DFT-HSE06 run on In2Ta3Se6 (R32) finished: density of states N(E) averaged over approximately EF ± 0.4 eV = 0.256 states/eV per atom
DFT (LDA) run on NiSi (Pmmn), point defect Pd_Ni, substitution level 1/16 finished: density of states N(E) averaged over approximately EF ± 0.4 eV = 0.289 states/eV per atom
DFT (LDA) run on Zr4Hf4C4N (C2/m) (remark: doubtful: the average over energy may be far from the value at the Fermi level itself, and can even change the other way) finished: density of states N(E) averaged over approximately EF ± 0.4 eV = 0.380 states/eV per atom
vdW-DF3-opt2 run on 2H-NbSe2 (P63/mmc), Mo substituting for Nb, 1 in 8 finished: density of states N(E) averaged over approximately EF ± 0.4 eV = 0.695 states/eV per atom
r2SCAN+SOC run on Sn4TaTi (I4/mcm), point defect Nb_Ti, substitution level 1/4 finished: density of states N(E) averaged over approximately EF ± 0.4 eV = 0.570 states/eV per atom
AM05 run on Nb2VSi2 (P4/mbm) finished: density of states N(E) averaged over approximately EF ± 0.4 eV = 0.694 states/eV per atom
DFT-HSE06 run on Ta2YN4 (Cmcm), neutral point defect V_Y, supercell size: 42 atoms finished: density of states N(E) averaged over approximately EF ± 0.4 eV = 0.073 states/eV per atom
optPBE-vdW run on Zr2HfAl4C6 (R-3m) (remark: doubtful) finished: density of states N(E) averaged over approximately EF ± 0.4 eV = 0.139 states/eV per atom
DFT-PBEsol run on Cu2Ag2O3 (Fddd), point defect As_O (next to 4 Cu), substitution level 1/12 finished: density of states N(E) averaged over approximately EF ± 0.4 eV = 0.311 states/eV per atom, net spin magnetization integrated over the cell = 0.000 μB, maximum site-projected spin moment = 0.000 μB
DFT-PBEsol run on Ni6Zn2Ge (P-62m), neutral Ge-on-Ni antisite (12-fold site), 27-atom cell finished: density of states N(E) averaged over approximately EF ± 0.4 eV = 0.782 states/eV per atom
r2SCAN+SOC run on LaCa6Te8 (I4/mmm), neutral point defect H_i, supercell size: 30 atoms finished: density of states N(E) averaged over approximately EF ± 0.4 eV = 0.247 states/eV per atom
BEEF-vdW run on ZnAg3Sr2 (Fmmm), point defect Na_Sr (next to 8 Ag and 4 Zn), substitution level 1/12 finished: density of states N(E) averaged over approximately EF ± 0.4 eV = 0.484 states/eV per atom
DFT-r2SCAN run on Al2Ir2FeMnHf2 (P-4m2), point defect In_Ir (site 1 of 2), substitution level 1/8 finished: density of states N(E) averaged over approximately EF ± 0.4 eV = 0.566 states/eV per atom, spin polarisation near the Fermi level = -12.91 %, net spin magnetization integrated over the cell = 21.43 μB, maximum site-projected spin moment = 3.933 μB
DFT (LDA) run on Zn3LiRu2Zr6 (I4mm) finished: density of states N(E) averaged over approximately EF ± 0.4 eV = 0.654 states/eV per atom
DFT (LDA) run on Fe3Mn3Ge2 (P-6m2), neutral point defect B_i, supercell size: 24 atoms finished: density of states N(E) averaged over approximately EF ± 0.4 eV = 0.915 states/eV per atom, spin polarisation near the Fermi level = -23.23 %, net spin magnetization integrated over the cell = 43.4 μB, maximum site-projected spin moment = 2.857 μB
DFT-HSE06 run on CaAuZn2Ge (I4mm), neutral Zn vacancy, 25-atom cell finished: density of states N(E) averaged over approximately EF ± 0.4 eV = 0.320 states/eV per atom
DFT-HSE06 run on Hf2TiInC (P4/mmm), neutral Ti-on-In antisite, 30-atom cell finished: density of states N(E) averaged over approximately EF ± 0.4 eV = 0.492 states/eV per atom
DFT-PBEsol run on SnV3O8 (P2), point defect Ta_V (site 2 of 3), substitution level 1/6 finished: density of states N(E) averaged over approximately EF ± 0.4 eV = 0.410 states/eV per atom, spin polarisation near the Fermi level = 93.66 %, net spin magnetization integrated over the cell = 6 μB, maximum site-projected spin moment = 1.183 μB
HISS run on Al4Cu4Pt2IrCoZr4 (I-42m) finished: density of states N(E) averaged over approximately EF ± 0.4 eV = 0.404 states/eV per atom
DFT-PBEsol run on CdMgSSe (P4/mmm) finished: density of states N(E) averaged over approximately EF ± 0.4 eV = 0.147 states/eV per atom
DFT-r2SCAN run on UReB3 (P63/mmc) finished: density of states N(E) averaged over approximately EF ± 0.4 eV = 0.722 states/eV per atom
DFT-PBEsol run on CsGaP (Immm) finished: density of states N(E) averaged over approximately EF ± 0.4 eV = 0.225 states/eV per atom
DFT-r2SCAN run on Cu2Ag3La2 (C2/m), neutral point defect N_i, supercell size: 28 atoms finished: density of states N(E) averaged over approximately EF ± 0.4 eV = 0.532 states/eV per atom
DFT (LDA) run on GaInAs2 (P4/mmm) finished: density of states N(E) averaged over approximately EF ± 0.4 eV = 0.494 states/eV per atom, enthalpy of mixing ΔH_mix from the Fm-3m end members InAs and GaAs = 39.92 meV per atom, G_Hill = 32.22 GPa, Young's modulus (Voigt–Reuss–Hill average) = 84.86 GPa, ν_VRH = 0.317, longitudinal acoustic velocity (polycrystalline average) = 4.226 km s⁻¹
GAM run on SnPd2Se3 (P-3), neutral point defect V_Pd (next to 4 Se and 2 Sn), supercell size: 36 atoms finished: density of states N(E) averaged over approximately EF ± 0.4 eV = 0.441 states/eV per atom
DFT-PBEsol run on Ga2In2N3As (R3m), neutral point defect V_N (next to 1 Ga and 3 In), supercell size: 32 atoms finished: density of states N(E) averaged over approximately EF ± 0.4 eV = 0.141 states/eV per atom
HISS run on TiNi9Sb2 (P4/mmm), neutral Ni vacancy (site 4 of 4), 48-atom cell finished: density of states N(E) averaged over approximately EF ± 0.4 eV = 0.386 states/eV per atom
DFT (LDA) run on W2Nb5Ta5 (C2/m) finished: density of states N(E) averaged over approximately EF ± 0.4 eV = 1.131 states/eV per atom
DFT-PBEsol run on Y3MgSr3S8 (R-3m), point defect N_S (6-fold site), substitution level 1/16 finished: density of states N(E) averaged over approximately EF ± 0.4 eV = 0.138 states/eV per atom
DFT (LDA) run on Ru2TaMg (Fm-3m) finished: density of states N(E) averaged over approximately EF ± 0.4 eV = 0.695 states/eV per atom
DFT-HSE06 run on Ta4V2Si5 (C2/c), Sb substituting for Si (next to 3 Si, 5 Ta and 2 V), 1 in 20 finished: density of states N(E) averaged over approximately EF ± 0.4 eV = 0.422 states/eV per atom
DFT-PBEsol run on V5RuSi2 (P-4m2), neutral V vacancy (site 2 of 2), 32-atom cell finished: density of states N(E) averaged over approximately EF ± 0.4 eV = 0.714 states/eV per atom